Computed values

Formula & System & Method & Remark & Defect-induced Al 2p BE shift in the initial-state approximation (one atom, 1.8 Å from the defect center) [eV] & Defect-induced Al 2p BE shift in the initial-state approximation (one atom, 2.3 Å from the defect center) [eV] & Defect-induced Al 2p BE shift in the initial-state approximation (one atom, 2.4 Å from the defect center) [eV] & Defect-induced O 1s BE shift in the initial-state approximation (one atom, 2.5 Å from the defect center) [eV] & Defect-induced Al 2p BE shift in the initial-state approximation (one atom, 2.5 Å from the defect center) [eV] & Initial-state ΔBE(O 1s) due to the defect (avg. of 2 atoms, lower ΔBE of 2 site types 2.6 Å from defect center) [eV] \\
\hline
amorphous Al2O3/amorphous InGaZn4O7 heterostructure & O vacancy with added F (charge +1; 2.1 Å into the amorphous Al2O3 from the interface; nearest its centre are F at 0.0 Å, Al at 1.8 Å and Al at 2.3 Å) in a stack & PBEsol on HSE06 geometries & atoms' shifts narrowly missed their lab check; one small model of the interface & 0.55 & 0.48 & 0.24 & 0.33 & 0.39 & 0.17 \\